Computed values

With r2SCAN meta-GGA, we obtain for tetragonal Ca₂CuZn in P4/mmm, #123 a ratio of absorption cross-section to particle volume for a small sphere suspended in water at wavelengths of 400 to 700 nm of 36 μm²/μm³ and a ratio of absorption cross-section to particle volume for a small sphere suspended in water at wavelengths of 700 to 1350 nm of 6.2 μm²/μm³.

With r2SCAN meta-GGA, we obtain for Ni2ZrSi in P63/mmc (remark: metallic, and in good metals electrons carry most of the heat) a B/G ratio of 1.96, a v_l of 6.63 km/s, a transverse speed of sound of 3.65 km/s, a Debye-averaged speed of sound of 4.07 km/s, a Debye temp. of 506 K and a minimum lattice thermal conductivity κ_min of 1.4 W/mK.

Calculations on Ac6TcO12 in R-3 with r2SCAN meta-GGA yield a volume per atom of 17.6 Å³ per atom.

Calculations on Ag2MgFeF7 in Imma with r2SCAN+U yield a shortest Fe–F distance of 1.93 Å, a shortest Mg–F distance of 1.95 Å and a shortest Ag–F distance of 2.35 Å.

With r2SCAN+U, we obtain for orthoferrite YbFeO3 in Pnma a bandgap pressure coefficient α_P of 1.6 meV/GPa, a theoretical band gap volume deformation potential of -0.31 eV, a theoretical volume deformation potential of the minimum direct band gap of -0.31 eV, a log-log slope of magnetic moment versus volume of 0.10 and a bulk modulus of 194 GPa.

Calculations on RbLiSeCl6 in P312 with r2SCAN+rVV10 yield a Cl quadrupolar coupling constant C_Q (absolute value) of 42.9 MHz and a frequency of the uppermost Cl NQR line of 21.5 MHz.

Calculations on CaAg7Zn5 in Imm2 with r2SCAN meta-GGA yield a volume per atom of 17.1 Å³ per atom.

With r2SCAN+rVV10, we obtain for triclinic C₁₆H₁₂N₆S₄Zn in P1̄, #2 a main component V_zz of the EFG tensor at Zn of 1.11 ×10²¹ V/m², an electric field gradient asymmetry η at the zinc nucleus of 0.16, a Zn quadrupolar coupling constant C_Q (absolute value) of 3.29 MHz and a frequency of the uppermost Zn NQR line of 0.982 MHz.

With r2SCAN meta-GGA, we obtain for tetragonal CuZn₂AlS₄ in I4̄2m, #121 a shortest Al–S distance of 2.26 Å, a shortest Cu–S distance of 2.31 Å and a shortest Zn–S distance of 2.33 Å.

With r2SCAN meta-GGA, we obtain for tetragonal HoFe₂B₂ in I4/mmm, #139 a holmium 5d occupation number per atom of 2.2, a band center ε_5d − E_F of occupied Ho states of -3.49 eV, an iron 3d occupation number per atom of 6.7, a band center ε_3d − E_F of occupied Fe states of -2.68 eV, a boron 2p occupation number per atom of 2.6 and a band center ε_2p − E_F of occupied B states of -3.18 eV.

With r2SCAN meta-GGA, we obtain for monoclinic KCN₇ in P2₁/c, #14 a C44 of 9.3 GPa, a C55 of 5.6 GPa, a C66 of 4.2 GPa, a C15 of -6.3 GPa, a C25 of -1.1 GPa and a C35 of -2.4 GPa.

With r2SCAN+rVV10, we obtain for monoclinic C₉H₁₀N₂OS in P2₁, #4 a carbon 2p occupation number per atom of 2.9, a band center ε_2p − E_VBM of occupied C states of -5.55 eV, a hydrogen 1s occupation number per atom of 0.6, a band center ε_1s − E_VBM of occupied H states of -6.39 eV, an oxygen 2p occupation number per atom of 4.8 and a band center ε_2p − E_VBM of occupied O states of -4.13 eV.